{"formula": "Rb2SrCd2O4", "sg": "C2/m", "xc": "Boltzmann equation in r2SCAN", "r2SCAN coherence fraction κC/(κP + κC) at room temperature [%]": 7, "average lattice thermal conductivity at room temperature from the Boltzmann transport equation with r2SCAN [W m⁻¹ K⁻¹]": 2.66, "max/min LTC anisotropy at room temperature (DFT-r2SCAN + BTE)": 1.60, "r2SCAN BTE phonon thermal conductivity κph in the direction of poorest heat conduction at room temperature [W m⁻¹ K⁻¹]": 1.93, "mean relative phonon linewidth at room temperature (r2SCAN) [%]": 3.1}
{"formula": "Ba3C3N3Rh", "sg": "P63/m, no. 176", "xc": "r2SCAN meta-GGA", "r2SCAN coherence fraction κC/(κP + κC) at room temperature [%]": 11, "max/min LTC anisotropy at room temperature (DFT-r2SCAN + BTE)": 1.79, "r2SCAN BTE phonon thermal conductivity κph in the direction of poorest heat conduction at room temperature [W m⁻¹ K⁻¹]": 1.45, "LTC in the direction of easiest heat flow at room temperature from the phonon Boltzmann equation at the r2SCAN level [W m⁻¹ K⁻¹]": 2.60, "thermal-conductivity-weighted median phonon mean free path at room temperature from r2SCAN BTE calculations [nm]": 33.7, "Tr(κL)/3 of the isotopically pure material at room temperature (BTE, r2SCAN functional) [W m⁻¹ K⁻¹]": 1.84}
{"formula": "CaPdF4", "sg": "I4/mcm", "xc": "r2SCAN meta-GGA", "r2SCAN coherence fraction κC/(κP + κC) at room temperature [%]": 7, "max/min LTC anisotropy at room temperature (DFT-r2SCAN + BTE)": 1.29, "r2SCAN BTE phonon thermal conductivity κph in the direction of poorest heat conduction at room temperature [W m⁻¹ K⁻¹]": 5.56, "mean relative phonon linewidth at room temperature (r2SCAN) [%]": 2.5, "LTC in the direction of easiest heat flow at room temperature from the phonon Boltzmann equation at the r2SCAN level [W m⁻¹ K⁻¹]": 7.18, "thermal-conductivity-weighted median phonon mean free path at room temperature from r2SCAN BTE calculations [nm]": 25.4}
{"formula": "lithium antimonate (LiSbO3)", "sg": "Pnna, no. 52", "xc": "r2SCAN meta-GGA", "r2SCAN coherence fraction κC/(κP + κC) at room temperature [%]": 9, "max/min LTC anisotropy at room temperature (DFT-r2SCAN + BTE)": 1.43, "r2SCAN BTE phonon thermal conductivity κph in the direction of poorest heat conduction at room temperature [W m⁻¹ K⁻¹]": 4.31, "mean relative phonon linewidth at room temperature (r2SCAN) [%]": 3.8, "LTC in the direction of easiest heat flow at room temperature from the phonon Boltzmann equation at the r2SCAN level [W m⁻¹ K⁻¹]": 6.14, "thermal-conductivity-weighted median phonon mean free path at room temperature from r2SCAN BTE calculations [nm]": 31.1}
{"formula": "Lu6O12U", "sg": "R-3, no. 148", "xc": "r2SCAN meta-GGA", "r2SCAN coherence fraction κC/(κP + κC) at room temperature [%]": 9, "r2SCAN BTE 4ph share of heat-carrying phonon scattering at room temperature [%]": 15}
{"formula": "Ba3C3IrN3", "sg": "P63/m, no. 176", "xc": "r2SCAN meta-GGA", "r2SCAN coherence fraction κC/(κP + κC) at room temperature [%]": 9, "max/min LTC anisotropy at room temperature (DFT-r2SCAN + BTE)": 1.87, "r2SCAN BTE phonon thermal conductivity κph in the direction of poorest heat conduction at room temperature [W m⁻¹ K⁻¹]": 1.50, "mean relative phonon linewidth at room temperature (r2SCAN) [%]": 3.9, "LTC in the direction of easiest heat flow at room temperature from the phonon Boltzmann equation at the r2SCAN level [W m⁻¹ K⁻¹]": 2.80, "thermal-conductivity-weighted median phonon mean free path at room temperature from r2SCAN BTE calculations [nm]": 35.2}
{"formula": "Cu2P4Rb5Ta", "sg": "P21/c, no. 14", "xc": "Boltzmann equation in r2SCAN", "r2SCAN coherence fraction κC/(κP + κC) at room temperature [%]": 38, "average lattice thermal conductivity at room temperature from the Boltzmann transport equation with r2SCAN [W m⁻¹ K⁻¹]": 0.43, "max/min LTC anisotropy at room temperature (DFT-r2SCAN + BTE)": 1.72, "r2SCAN BTE phonon thermal conductivity κph in the direction of poorest heat conduction at room temperature [W m⁻¹ K⁻¹]": 0.35, "mean relative phonon linewidth at room temperature (r2SCAN) [%]": 3.9}